DFT results

| Formula | Space group | Method | Cell volume per atom [Å³ per atom] |
|---|---|---|---|
| trigonal Y2NdO3Br3 | P-3m1 | r2SCAN+rVV10 | 22 |
| tetragonal TlKCl2 | P4/mmm | optB86b-vdW | 32 |